Computed values

Crystal  Symmetry  Method  Shear modulus (Hill average) [GPa]  Young's modulus (Hill average) [GPa]  Elastic constant C11 [GPa]  Elastic constant C12 [GPa]  Elastic constant C13 [GPa]
LaY2O4I  P4/mmm, tetragonal  GGA-PBEsol  20.94  56.60  174.8  59.02  22.05